Computed values

Crystal  Space group  Case  Method  Remark  max. atomic spin moment m_s [μ_B]
monoclinic FeCoP₂S₆  C2  sheet, 1 ML  rev-vdW-DF2  -  3.068
rhombohedral MnTiI₆  R3  -  rev-vdW-DF2  -  4.193
CuCrGe2O6  R3  -  GGA-PBE  -  2.430
hexagonal CoFe (11-20) surface  P-6m2  d_slab = 6.2 Å  GGA-PBE  not the ground state  2.892
Sr2ZrMnO6  P4/mmm  -  GGA-PBEsol  -  2.599
hexagonal Gd₂O₃ (0001) surface  -  d_slab = 17.5 Å  LDA+U  -  6.862
ordered BiSbS₁.₅Te₁.₅  -  Ti incorporated on the Sb sublattice (Ti_Sb) (6-fold site) in a sheet, 1 out of 4  r²SCAN  -  0.804
molysite (FeCl3)  R-3  sheet, 2 layers  optB88-vdW  not the ground state  3.841